{"formula": "Ga2Ru", "sg": "Fddd", "case": "+2% biaxial strain in the (100) plane", "xc": "DFT (PBEsol)", "frequency of the lowest Γ-point optical mode (negative values denote imaginary frequencies) [cm-1]": 85.00}
{"formula": "K2NaLiSSe", "sg": "Pmm2", "xc": "WC", "frequency of the lowest Γ-point optical mode (negative values denote imaginary frequencies) [cm-1]": 81.11}
{"formula": "Sn3Cd5Se8", "sg": "R-3m", "xc": "DFT (r2SCAN)", "frequency of the lowest Γ-point optical mode (negative values denote imaginary frequencies) [cm-1]": 43.24}
{"formula": "CdLi2I4", "sg": "P-42m", "xc": "DFT (PBEsol)", "frequency of the lowest Γ-point optical mode (negative values denote imaginary frequencies) [cm-1]": 37.08, "direction-averaged optical dielectric constant": 3.895, "n_avg (long-wavelength limit, mean over directions)": 1.974, "birefringence (ne − no)": -0.005}